First-principles data

According to r2SCAN+rVV10, In3SnBr5 (space group P2_12_12_1) has an electron DOS effective mass of 1.7 mₑ, a Nc at 300 K of 5.6e+19 cm^-3, an energy offset of the second conduction band from the first of 0.00 eV, a hole effective mass of 1.3 mₑ, a valence-band density-of-states effective mass of 2.3 mₑ and an effective density of states at the valence band edge at 300 K of 8.5e+19 cm^-3.

According to r2SCAN+rVV10 shifted to the HSE06 gap, TaNSe (space group R-3m) has a calculated onset–gap separation (E_onset − E_gap) of 0.67 eV, a direct optical absorption onset E_onset at 10 μm⁻¹ of 1.52 eV, a direct-transition absorption coefficient α(589 nm) of 15 per μm and a η_max of an ideal 0.5 μm thick solar cell (direct transitions only) of 11.8 %.

According to r²SCAN, CaTiAs2 (space group R-3m) has a stiffness coefficient c11 of 137 GPa, a stiffness coefficient c12 of 40.3 GPa, a stiffness coefficient c13 of 54.4 GPa, a stiffness coefficient c33 of 132 GPa, a stiffness coefficient c44 of 63.3 GPa and a stiffness coefficient c14 of 22.5 GPa.

According to r²SCAN, Ca3Ag2Zn9 (space group Immm) has a R(450 nm) of 65 %, a R(550 nm) of 71 %, a R(633 nm) of 76 % and a R(650 nm) of 76 %.

According to r²SCAN, LaRhSn (space group C2/m) has a worst-axis ρ0λ of 41.6 ×10⁻¹⁶ Ω m².

According to r2SCAN+rVV10, Nd5CuBi3 (space group P63/mcm) (remark: metallic, and in good metals electrons carry most of the heat) has a bulk modulus divided by modulus of rigidity of 2.32, a vl of 3.31 km s⁻¹, a speed of sound (transverse waves) of 1.73 km s⁻¹, an average speed of sound of 1.94 km s⁻¹, a TD of 188 K and an amorphous limit of the lattice thermal conductivity of 0.40 W m⁻¹ K⁻¹.

At the r2SCAN+rVV10 level, C6H7BrO4 (space group P-1) shows a stiffness coefficient c11 of 20.1 GPa, a stiffness coefficient c12 of 5.2 GPa, a stiffness coefficient c13 of 6.5 GPa, a stiffness coefficient c22 of 18.6 GPa, a stiffness coefficient c23 of 8.2 GPa and a stiffness coefficient c33 of 24.7 GPa.

At the r²SCAN level, Sc6Sb2TeSe3 (space group C2/m) shows a Bader volume averaged over Sc sites of 12.0 Å3, a Bader volume averaged over Sb sites of 36.9 Å3, a Bader volume averaged over Te sites of 36.8 Å3 and a Bader volume averaged over Se sites of 30.5 Å3.

At the HSE06 level, Ba2YAuO6 (space group Fm-3m) shows a calculated minimum direct band gap of 3.39 eV, a bandgap calculated with spin–orbit coupling (SOC) of 3.32 eV and a calculated direct gap Eg,dir with spin-orbit coupling included of 3.32 eV.

At the r2SCAN shifted to the HSE06 gap level, CsRbTcO4 (space group P2_1/m) shows a n (λ = 589 nm, E at 43° to c) of 1.72, a n (λ = 589 nm, E at 51° to c) of 1.80 and a principal refractive index at 589 nm (39° from a) of 1.87.

At the r2SCAN+U level, Cd2PtPuO6 (space group C2/m) shows a Pt magnetic moment of -0.33 Bohr magnetons and a Pu magnetic moment of 2.50 Bohr magnetons.

At the r²SCAN level, Y3Pt4Zn4 (space group Immm) shows a bulk elastic modulus of 119 GPa.